DFT results

single Cr adatom on free-standing pristine monolayer 1H-WSe2 under 4% biaxial tensile strain, at the first-order saddle point of the penetration path by r2SCAN+rVV10 (remark: the top is a crossing of two electronic states) => perpendicular distance from the mid-plane of the sheet 1.45 angstrom, Bader partial charge of chromium 0.76 e, Hirshfeld spin moment of Cr 3.20 μ_B, N↑ − N↓ 2 μ_B, distance of closest approach between Cr and Se atoms 2.29 angstrom, distance of closest approach between Cr and W atoms 2.43 angstrom
one N atom on free-standing monolayer h-BN with an O-substituted single B vacancy (its 3 rim atoms replaced by O), at a site where it displaces an atom of the sheet by r2SCAN+rVV10 (remark: bonds of the sheet break open) => perpendicular distance to the sheet mid-plane 0.38 angstrom, lateral offset from the center of the defect 1.61 angstrom, minimum N(guest)–O(sheet) distance 1.31 angstrom, minimum N(guest)–B(sheet) distance 1.47 angstrom
Cd/1H-MoSe2 free-standing monolayer with a four-Se vacancy cluster made of two adjacent empty columns (one Cd atom), at the first-order saddle point of the penetration path by r2SCAN+rVV10 => perpendicular distance from the mid-plane of the sheet 4.45 angstrom, Bader partial charge of cadmium 0.12 e, Hirshfeld spin moment of Cd 0.00 μ_B, N↑ − N↓ 0.0 μ_B, distance of closest approach between Cd and Se atoms 3.30 angstrom, E_def of the sheet 0.00 eV
isolated V atom on substrate-free 1H-MoTe2 single layer with a through-thickness Te divacancy, one Te atom missing from each face at the same lateral site, at its adsorption site by r2SCAN+rVV10 (remark: this method missed its lab check) => perpendicular distance from the mid-plane of the sheet 1.52 angstrom